Simulation summary

| formula | symmetry | system | theory | remark | formation energy ΔE$_f$ with the Fermi level at the center of the bandgap [eV] |
|---|---|---|---|---|---|
| CaPt3O6 | Cmmm | Cl on O's site, site 8p at 0.21 0.37 0, in the growth that favours it most | r2SCAN with HSE06 band edges | further charges may be stable | 3.19 |